{"formula": "adsorbed CHCHCCHC on Co/Si-terminated CoSi₂(110)", "xc": "rev-vdW-DF2", "remark": "this method missed its lab check", "E_f (vs. CH₄(g), H₂(g)) [eV]": 5.43}
{"formula": "RuH(PF₃)₂* → RuH(PF₃)* + PF₃* on Si-precovered (12.3 nm⁻²) Ru/Si-terminated CsCl-type RuSi(110)", "case": "0.97 nm² cell", "xc": "rev-vdW-DF2", "remark": "this method puts whole depositions too far uphill; the surface itself rearranges", "reaction energy for separately adsorbed reactants and products [eV]": 0.35}
{"formula": "clean (0001) surface of Co", "case": "reaction SiH2* → SiH* + H* (further dissociation; following SiH4 → SiH3* + H* and then SiH3* → SiH2* + H*; the grafted Si is bonded to three Co of the surface), 0.84 nm² cell", "xc": "RPBE//r2SCAN+rVV10", "remark": "not checked against measurements", "E_act [eV]": 0.02, "activation energy of the reverse reaction [eV]": 0.19}
{"formula": "hydroxylated hexagonal La₂O₃(0001) (10.0 OH/nm²)", "case": "surface O atom (bonded to 3 La, and to Si of the adsorbate; 0.2 Å below the adsorbate-free surface's top heavy atom) beside the adsorbed product of the step O-H* + Si2Cl6 → O-Si(SiCl3)Cl2* + HCl (SiCl3 = trichlorosilyl), coverage 0.83 per nm²", "xc": "HSE06 ΔSCF on r2SCAN+rVV10 geometries", "remark": "its lab check passed, but had no case like this; one of several forms of this termination; the surface is metastable, as it has a lower form; the substrate's O line converged slowly; the product may have lower forms; a little less sure, as it converged slowly", "ΔE_B(O 1s) relative to the substrate line [eV]": 1.94}
{"formula": "rutile SnO2", "sg": "P42/mnm", "case": "Zr migration by the vacancy mechanism, path: the lowest for long-range travel, on Sn's site, paired with a vacancy of Sn, charge -4", "xc": "HSE06 hybrid DFT", "remark": "not checked against measurements", "minimum eigenvalue of ΔP_ij = P_ij(saddle) − ⟨P_ij(ground state)⟩, averaged over orientations, P being the elastic dipole tensor (positive for expansion) [eV]": -13.2, "ΔP_2 (ΔP_1 ≤ ΔP_2 ≤ ΔP_3), principal values of the saddle-point elastic dipole minus the orientation-averaged ground-state dipole, positive = expansive [eV]": -5.9, "max. principal value of the migration dipole tensor, transition state minus orientational average of the ground state (> 0 for expansion) [eV]": 12.4}
{"formula": "CF₃ adsorbate on non-crystalline Al₂O₃ with an areal density of 7.2 OH groups per nm²", "case": "coverage 0.90 per nm², intact", "xc": "HSE06-D3//r2SCAN+rVV10", "remark": "not checked against measurements; one small patch, and a learned potential made the glass; the surface is metastable, as it has a lower form", "adsorption energy, defined as E(adsorbate/surface) − E(surface) − E(free adsorbate) [eV]": -0.29}
{"formula": "AlN(10-10) with 1 ML NH₂ atop surface Al and 1 ML H atop surface N (one per site)", "case": "band of the bend of NH bonded to three Al (4 modes per cell) at the reacting site before the step N-H* + HfCl4 → N-HfCl3* + HCl, 0.9 nm² cell", "xc": "HSE06-D3(BJ)", "remark": "not checked against measurements; this method's intensities are noisy here, and weak ones by twofold or more", "out-of-plane IR intensity per cell [km/mol]": 2.9}
{"formula": "fluorinated bixbyite Y2O3(111), with 3.1 F per nm²", "case": "reaction Y* + pyridine(g) → Y(py)* (py = pyridine) at a top Y atom (originally bonded to 3 O and 3 F), 1.94 nm² cell", "xc": "HSE06-D3(BJ)//r2SCAN+rVV10", "remark": "not checked against measurements; a state may be metastable", "ligand-uptake reaction energy [eV]": -0.76}